We ran r2SCAN+rVV10 on Cs3BiSe3 (space group P213) and found that its gap slope with pressure is -1.6 meV/GPa, its computed gap slope with log volume is 0.02 eV, its computed least direct gap slope with log volume is 0.06 eV and its hydrostatic bulk modulus is 12.3 GPa.
We ran r2SCAN+rVV10 on C₄H₈AsOPS₂ (space group No. 2) and found that its gap slope with pressure is -123 meV/GPa, its computed gap slope with log volume is 1.80 eV, its computed least direct gap slope with log volume is 1.58 eV and its hydrostatic bulk modulus is 14.6 GPa.
We ran r2SCAN+rVV10 on Ba₄Gd₂Cd₃S₁₀ (space group No. 36) and found that its gap slope with pressure is -69.9 meV/GPa, its computed gap slope with log volume is 3.59 eV, its computed least direct gap slope with log volume is 2.30 eV, its log moment slope with log volume is 0.01 and its hydrostatic bulk modulus is 51.3 GPa.
We ran r2SCAN+U on TiNbO₄ (space group No. 2) and found that its gap slope with pressure is -23.0 meV/GPa, its computed gap slope with log volume is 4.43 eV, its computed least direct gap slope with log volume is 4.43 eV, its log moment slope with log volume is 0.23 and its hydrostatic bulk modulus is 193 GPa.
When LaAg₅F₈ (space group No. 119) is calculated with r2SCAN meta-GGA, the gap slope with pressure is -64.1 meV/GPa, the computed gap slope with log volume is 4.71 eV, the computed least direct gap slope with log volume is 4.36 eV and the hydrostatic bulk modulus is 73.4 GPa.
We ran r2SCAN meta-GGA on strontium gallate (SrGa₂O₄) (space group No. 14) and found that its gap slope with pressure is 35.3 meV/GPa, its computed gap slope with log volume is -2.89 eV, its computed least direct gap slope with log volume is -2.89 eV and its hydrostatic bulk modulus is 81.8 GPa.
When Er2S3 (space group Pnma) is calculated with r2SCAN meta-GGA (remark: 4f levels left out), the gap slope with pressure is -41.7 meV/GPa, the computed gap slope with log volume is 3.63 eV, the computed least direct gap slope with log volume is 3.63 eV and the hydrostatic bulk modulus is 87.2 GPa.
We ran r2SCAN+U on Rb₃NiF₇ (space group No. 127) and found that its gap slope with pressure is -8.2 meV/GPa, its computed gap slope with log volume is 0.25 eV, its computed least direct gap slope with log volume is 0.24 eV and its hydrostatic bulk modulus is 30.8 GPa.
We ran r2SCAN+U on NbVO₄ (space group No. 14) and found that its gap slope with pressure is -15.9 meV/GPa, its computed gap slope with log volume is 3.46 eV, its computed least direct gap slope with log volume is 2.52 eV, its log moment slope with log volume is 0.30 and its hydrostatic bulk modulus is 218 GPa.
When PtRu2(NH3)10Cl10 (space group C2/m) is calculated with r2SCAN+rVV10, the gap slope with pressure is -146 meV/GPa, the computed gap slope with log volume is 2.93 eV, the computed least direct gap slope with log volume is 2.93 eV and the hydrostatic bulk modulus is 20.1 GPa.
When Ba₂B₆O₉(OH)₄ (space group No. 4) is calculated with r2SCAN meta-GGA, the gap slope with pressure is 98.9 meV/GPa, the computed gap slope with log volume is -6.41 eV, the computed least direct gap slope with log volume is -6.41 eV and the hydrostatic bulk modulus is 64.8 GPa.
When ZnCr₂SnO₆ (space group No. 146) is calculated with r2SCAN+U, the gap slope with pressure is 12.8 meV/GPa, the computed gap slope with log volume is -2.61 eV, the computed least direct gap slope with log volume is -2.61 eV, the log moment slope with log volume is 0.17 and the hydrostatic bulk modulus is 204 GPa.